Computed values

| Formula | Symmetry | Case | Functional | Remark | Result |
|---|---|---|---|---|---|
| WMoS₂Se₂ | P-6m2 | under biaxial strain of +2.4% in the (0001) plane | GFN1-xTB (tight binding) | doubtful: it relaxed to a cell whose proportions differ from the given one's by over 8% | min. optical phonon freq. at Γ (imag. as negative) 22.31 cm-1 |
| GaB3P4 | P-43m | - | GFN1-xTB (tight binding) | - | min. optical phonon freq. at Γ (imag. as negative) 132.4 cm-1 |
| hexagonal-diamond Ge | P63/mmc | +3% uniaxial strain along [11-20], other dimensions held | PBE | - | min. optical phonon freq. at Γ (imag. as negative) 53.76 cm-1 |
| 1T-tin(IV) selenide | - | under an applied pressure of 8 GPa | LDA | - | min. optical phonon freq. at Γ (imag. as negative) 160.7 cm-1 |
| BiSbS₃ | R3m | - | PET-OMat-S+D3(BJ) (machine-learned potential) | - | min. optical phonon freq. at Γ (imag. as negative) 47.00 cm-1 |
| full-Heusler TaFe2Al | Fm-3m | - | r2SCAN | - | min. optical phonon freq. at Γ (imag. as negative) 222.8 cm-1 |
| GaAlBi₂ | P3m1 | - | PBEsol | - | min. optical phonon freq. at Γ (imag. as negative) 25.38 cm-1 |
| Hg₂PbS₂Se | I-4m2 | - | PBE | - | min. optical phonon freq. at Γ (imag. as negative) 11.25 cm-1 |
| AlBAs₂ | R3m | uniaxially strained by -1.5% along [0001] | LDA | - | min. optical phonon freq. at Γ (imag. as negative) 82.77 cm-1 |
| BaCaTi₂O₆ | P4mm | - | PBE | - | min. optical phonon freq. at Γ (imag. as negative) 72.17 cm-1; ε_∞ (isotropic average) 5.458; n_∞ (orientational average) 2.336; extraordinary minus ordinary refractive index -0.184 |
| YSc₂N₃ | P-3m1 | - | PET-MAD-S 1.6+D3(BJ) (machine-learned potential) | - | min. optical phonon freq. at Γ (imag. as negative) 152.5 cm-1 |
| CuPt-ordered GaAlAs₂ | R3m | - | GFN1-xTB (tight binding) | - | min. optical phonon freq. at Γ (imag. as negative) 43.96 cm-1 |
| GaAlN₂ | P3m1 | under biaxial strain of -3% in the (0001) plane | PBEsol | - | min. optical phonon freq. at Γ (imag. as negative) 173.3 cm-1 |
| H₂FeO₂ | - | 2D slab, both in-plane lattice constants changed by +0.5% | r2SCAN | - | min. optical phonon freq. at Γ (imag. as negative) 247.5 cm-1 |
| cesium hexabromoplatinate(IV) (Cs₂PtBr₆) | Fm-3m | at the lattice parameters of Cs₂PtCl₆ | PBEsol | - | min. optical phonon freq. at Γ (imag. as negative) 52.12 cm-1; extraordinary minus ordinary refractive index 0.000 |
| CLYC (cesium lithium yttrium chloride) | - | under an applied pressure of 1.5 GPa | LDA | - | min. optical phonon freq. at Γ (imag. as negative) 51.98 cm-1; ε_∞ (isotropic average) 3.351 |
| 3C-carborundum | F-43m | uniaxially strained by -1% along [001] | PBE+D3(BJ) | - | min. optical phonon freq. at Γ (imag. as negative) 797.8 cm-1 |
| HfMn₆Ga₆ | P6/mmm | - | PET-OMat-S (machine-learned potential) | - | min. optical phonon freq. at Γ (imag. as negative) 63.65 cm-1 |
| SnSi₂Ge₃ | I-4m2 | under biaxial strain of -0.75% in the (001) plane | PBEsol | - | min. optical phonon freq. at Γ (imag. as negative) 57.80 cm-1 |
| rutile titania | - | under biaxial strain of -2% in the (001) plane | Buckingham (force field) | - | min. optical phonon freq. at Γ (imag. as negative) 102.8 cm-1 |
| KNaZn₂F₆ | Fm-3m | under an applied pressure of 9 GPa | PET-OMAD-S (machine-learned potential) | - | min. optical phonon freq. at Γ (imag. as negative) -136.1 cm-1 |
| SnSiO₄ | Cmmm | under biaxial strain of +2.4% in the (010) plane | rigid-ion Morse (force field) | - | min. optical phonon freq. at Γ (imag. as negative) -261.3 cm-1 |
| MgZn5O6 | R3 | - | MACE-MPA-0+D3(BJ) (machine-learned potential) | - | min. optical phonon freq. at Γ (imag. as negative) 97.05 cm-1 |
| wurtzite indium(III) phosphide | - | - | PBEsol | - | min. optical phonon freq. at Γ (imag. as negative) 52.09 cm-1 |